Simulation summary

1. Pb2SSe [R-3m]: PET-OMAD-S (machine-learned potential) volume 27.1 Å³/atom
2. MgCdHf2O6 [R3]: GGA-PBE hole mass (harmonic mean over directions) 1.549 m_e